DFT results

* tetragonal TaAg6Sb (P4/mmm): WC electronic DOS in a window of about ±0.2 eV centered on the Fermi energy 0.749 states/eV per atom
* rhombohedral Fe2CoMn3Ni2 (R3m): r2SCAN electronic DOS in a window of about ±0.2 eV centered on the Fermi energy 0.808 states/eV per atom, spin polarisation in the vicinity of the Fermi level -61.79 %, maximum site-projected spin moment 3.683 μ_B
* tetragonal ZrVCu2Pb4 (P4mm): r2SCAN electronic DOS in a window of about ±0.2 eV centered on the Fermi energy 0.514 states/eV per atom, spin polarisation in the vicinity of the Fermi level 18.48 %, elastic stiffness constant C11 114.0 GPa, elastic stiffness constant C12 55.59 GPa, elastic stiffness constant C13 53.20 GPa, elastic stiffness constant C33 110.4 GPa
* Nb4Mo3Ni2 (P-3m1), -0.75% uniaxial strain along [1-100]: r2SCAN+SOC electronic DOS in a window of about ±0.2 eV centered on the Fermi energy 1.041 states/eV per atom
* trigonal GaGeTe3 (P-31m): vdW-DF2 electronic DOS in a window of about ±0.2 eV centered on the Fermi energy 0.134 states/eV per atom
* beta-zirconium monosilicide (Cmcm), +1.5% uniaxial strain parallel to [100]: HISS electronic DOS in a window of about ±0.2 eV centered on the Fermi energy 0.219 states/eV per atom, mean Fermi speed 5.547 10⁵ m/s, E_strain 2.135 meV atom⁻¹, axial stress under uniaxial loading (tensile positive) 2.777 GPa
* Ti2GaN MAX phase: HISS+SOC electronic DOS in a window of about ±0.2 eV centered on the Fermi energy 0.313 states/eV per atom
* 2H-niobium disulfide (P6_3/mmc): optPBE-vdW electronic DOS in a window of about ±0.2 eV centered on the Fermi energy 0.952 states/eV per atom, GH 20.07 GPa, Young's modulus (Voigt–Reuss–Hill average) 52.41 GPa, relative energy vs. the R3m polymorph 1.77 meV atom⁻¹, Voigt-Reuss-Hill Poisson ratio ν_VRH 0.306
* hexagonal mercury telluride (P6_422): WC electronic DOS in a window of about ±0.2 eV centered on the Fermi energy 0.047 states/eV per atom
* orthorhombic ZrVW (Imma): LDA electronic DOS in a window of about ±0.2 eV centered on the Fermi energy 1.209 states/eV per atom
* Ta6NiAs2 (P-62m): HSE06 electronic DOS in a window of about ±0.2 eV centered on the Fermi energy 0.588 states/eV per atom
* tetragonal NbMoPt6 (P4/mmm): MN15-L electronic DOS in a window of about ±0.2 eV centered on the Fermi energy 0.644 states/eV per atom, spin polarisation in the vicinity of the Fermi level 80.42 %, maximum site-projected spin moment 2.323 μ_B
* tetragonal InGa2 (I4/mmm), constrained to the InSn2 lattice: vdW-DF3-opt1 electronic DOS in a window of about ±0.2 eV centered on the Fermi energy 0.535 states/eV per atom, mean Fermi speed 8.732 10⁵ m/s
* tetragonal Sc4FeCo (P4/mmm): r2SCAN electronic DOS in a window of about ±0.2 eV centered on the Fermi energy 0.416 states/eV per atom, spin polarisation in the vicinity of the Fermi level 42.47 %, maximum site-projected spin moment 1.222 μ_B
* trigonal Mo2Ru3 (P3m1), at 4 GPa: PBEsol electronic DOS in a window of about ±0.2 eV centered on the Fermi energy 0.890 states/eV per atom
* LaAgO3 (Pm-3m), on the lattice of LaCuO3: MS-PBEl electronic DOS in a window of about ±0.2 eV centered on the Fermi energy 0.143 states/eV per atom